Computed values

LaYO2(O2) (space group Cm) by r2SCAN meta-GGA => electronic contribution to the dielectric constant from r2SCAN 4.03
TiSi2O6 (space group C2/c) by r2SCAN meta-GGA => electronic contribution to the dielectric constant from r2SCAN 3.39
SrAgP (space group P63/mmc) by r2SCAN meta-GGA => electronic contribution to the dielectric constant from r2SCAN 11.03
orthorhombic perovskite calcium zirconium trioxide by r2SCAN meta-GGA => electronic contribution to the dielectric constant from r2SCAN 4.27
magnesium gallium sulfide (Mg2Ga2S5) (space group P-3m1) by r2SCAN meta-GGA => electronic contribution to the dielectric constant from r2SCAN 5.16
Ba3P4 (space group Fdd2) by r2SCAN meta-GGA => electronic contribution to the dielectric constant from r2SCAN 8.53
magnesium palladium fluoride (MgPdF6) (space group Fm-3m) by r2SCAN meta-GGA => electronic contribution to the dielectric constant from r2SCAN 2.39
Zn4Te3S (space group P-43m) by r2SCAN meta-GGA => electronic contribution to the dielectric constant from r2SCAN 7.31
MgGa2GeN4 (space group I-42m) by r2SCAN meta-GGA => electronic contribution to the dielectric constant from r2SCAN 5.15
GaSb3O6 (space group Cc) by r2SCAN meta-GGA => electronic contribution to the dielectric constant from r2SCAN 4.21
yttrium orthotantalate (space group I41/amd) by r2SCAN meta-GGA => electronic contribution to the dielectric constant from r2SCAN 3.64
CdAlSbS (space group Cc) by r2SCAN meta-GGA => electronic contribution to the dielectric constant from r2SCAN 8.25